Calculated properties

DFT-r2SCAN gives neutral Sb_Ti (14-fold site) in CoSb2Ti6 in P-62m (27 atoms per supercell) a maximum host-atom displacement Δr_max of 0.386 Å. DFT-PBEsol predicts that neutral V_In in AlAs4Ga2In in C2/m (32 atoms per supercell) has a maximum host-atom displacement Δr_max of 0.523 Å.